With DD-r2SCAN, we obtain for a complex of a H interstitial defect and an O monovacancy in low quartz (silicon dioxide) (total magnetic moment 0 μB for q = +1 and 1 μB for q = 0) (remark: one charge is never the lowest (negative U); one vibration describes it poorly; from an extrapolated curve; such values missed their lab check) a Huang–Rhys factor S for relaxation in charge state 0 from the geometry of charge state +1 of 230.